When NaPbLaBr$_6$ (P3) is calculated with GGA-PBEsol, the computed smallest direct gap is 3.122 eV.
When MgSn$_3$PbSe$_5$ (Cm) (uniaxial strain ε = -0.5% along [001]) is calculated with HSE, the computed smallest direct gap is 0.761 eV.
When W$_3$CrO$_{12}$ (Cm) ((001) biaxial strain, ε = +3%) is calculated with LDA, the computed smallest direct gap is 1.430 eV.
When Lu3Si5N9O (Pbcm) is calculated with HSE, the computed smallest direct gap is 4.506 eV.